Calculated properties

formula  system  theory  remark  ΔG°(25 °C) [kJ/mol]
aqueous conversion of [Co(SO4)2(H2O)4]⁻ (octahedral, singlet, ligand bound by 2 sulfuryl O) to [Co(SO4)2(H2O)3]⁻ (octahedral, singlet, ligand bound by 3 sulfuryl O)  balanced by liquid water; ligand, in any protonation state: sulfate  PBE0-D3(BJ)/SMD//B3LYP-D4 with no outer waters  not checked against measurements  5.3
aqueous conversion of [NbO(C10H13N2O8)(H2O)] (distorted pentagonal bipyramidal, singlet, ligand bound by 2 amine N and 3 carboxyl O, protonated at carboxyl O) to [Nb(C10H12N2O8)(OH)] (pentagonal bipyramidal, singlet, ligand bound by 2 amine N and 4 carboxyl O)  balanced by liquid water; ligand, in any protonation state: ethylenediaminetetraacetate  LC-ωPBE-D3(BJ)/SMD//B3LYP-D4 with no outer waters  not checked against measurements  -13.5